HgGaSSe in R3m, No. 160 / HSE06+D3(BJ) / density of electronic states g(E) within roughly 0.2 eV on either side of the Fermi level 0.449 states/eV per atom
Ba2PdLi in R3m, No. 160 / MVS / density of electronic states g(E) within roughly 0.2 eV on either side of the Fermi level 0.962 states/eV per atom / average Fermi velocity 2.863 10⁵ m/s
PtCoSi in P4/nmm, No. 129 / HISS+SOC / density of electronic states g(E) within roughly 0.2 eV on either side of the Fermi level 0.333 states/eV per atom
Hf2GeN in P63/mmc, on the lattice of Ti2GeN / r²SCAN / density of electronic states g(E) within roughly 0.2 eV on either side of the Fermi level 0.278 states/eV per atom
HfCu4Ga in F-43m, No. 216 / LDA / density of electronic states g(E) within roughly 0.2 eV on either side of the Fermi level 0.555 states/eV per atom
L12 TiIr3, +2% biaxial strain in the (001) plane, other dimensions held / OFR2 / density of electronic states g(E) within roughly 0.2 eV on either side of the Fermi level 0.729 states/eV per atom / average Fermi velocity 4.541 10⁵ m/s / ΔE vs. the undeformed cell 23.54 meV/atom / average in-plane stress (tensile positive) 13.02 GPa
HfNbAg in P4/nmm / LDA / density of electronic states g(E) within roughly 0.2 eV on either side of the Fermi level 0.842 states/eV per atom
WTiSi2C4 in P3m1, No. 156 / HSEsol (remark: doubtful: the average over energy may be far from the value at the Fermi level itself, and can even change the other way) / density of electronic states g(E) within roughly 0.2 eV on either side of the Fermi level 0.234 states/eV per atom
HfPtPdCu in I-4m2, No. 119 / MVS / density of electronic states g(E) within roughly 0.2 eV on either side of the Fermi level 0.349 states/eV per atom / average Fermi velocity 5.773 10⁵ m/s
BaScZn2Ge2 in P-3m1, No. 164 / PBEsol / density of electronic states g(E) within roughly 0.2 eV on either side of the Fermi level 0.459 states/eV per atom / Hill shear modulus 38.20 GPa / Hill-averaged Young's modulus 94.75 GPa / stiffness matrix element C11 124.7 GPa / stiffness matrix element C12 28.19 GPa / stiffness matrix element C13 43.81 GPa
Hf3Te2 in I4/mmm, No. 139 / r²SCAN+rVV10 / density of electronic states g(E) within roughly 0.2 eV on either side of the Fermi level 0.425 states/eV per atom
AuPbAs in P3m1, No. 156, on the lattice of AuSnAs / PBEsol / density of electronic states g(E) within roughly 0.2 eV on either side of the Fermi level 0.459 states/eV per atom / average Fermi velocity 9.898 10⁵ m/s
ZrCdGa2 in P4/mmm, No. 123, at 1.5 GPa / WC / density of electronic states g(E) within roughly 0.2 eV on either side of the Fermi level 0.307 states/eV per atom / average Fermi velocity 7.412 10⁵ m/s
Cs2AgPbF6 in Fm-3m, No. 225 / r²SCAN / density of electronic states g(E) within roughly 0.2 eV on either side of the Fermi level 0.154 states/eV per atom
ScHf3Ta2 in P-62m, No. 189 / PBEsol+SOC / density of electronic states g(E) within roughly 0.2 eV on either side of the Fermi level 1.248 states/eV per atom
Pb3GeSi6 in R3m, No. 160 / SCAN+rVV10 / density of electronic states g(E) within roughly 0.2 eV on either side of the Fermi level 0.099 states/eV per atom
YAgZn2 in Fm-3m, No. 225 / r²SCAN+SOC / density of electronic states g(E) within roughly 0.2 eV on either side of the Fermi level 0.344 states/eV per atom / average Fermi velocity 6.625 10⁵ m/s
NiZn5 in R32, No. 155 / HSE06 / density of electronic states g(E) within roughly 0.2 eV on either side of the Fermi level 0.258 states/eV per atom
titanium disilicide (TiSi2) in P6422, No. 181 / LDA+SOC / density of electronic states g(E) within roughly 0.2 eV on either side of the Fermi level 0.409 states/eV per atom
Mg3IrGa3Ge2 in P-62m, No. 189 / LDA (remark: doubtful) / density of electronic states g(E) within roughly 0.2 eV on either side of the Fermi level 0.349 states/eV per atom
NiCu4 in I4/m, No. 87, on the lattice of TiCu4 / AM05 / density of electronic states g(E) within roughly 0.2 eV on either side of the Fermi level 0.462 states/eV per atom
Hf5Pt3 in P-4m2, No. 115, +3% uniaxial strain along [001] / r²SCAN / density of electronic states g(E) within roughly 0.2 eV on either side of the Fermi level 0.675 states/eV per atom / ΔE vs. the undeformed cell 13.65 meV/atom / applied uniaxial stress (σ > 0 for tension) 7.497 GPa
Ti3SSe3Te2 in P3m1, No. 156 / HSE06+D3(BJ) / density of electronic states g(E) within roughly 0.2 eV on either side of the Fermi level 0.236 states/eV per atom
LaRu2Zn2C in P4/mmm, No. 123 / HSE06 / density of electronic states g(E) within roughly 0.2 eV on either side of the Fermi level 0.357 states/eV per atom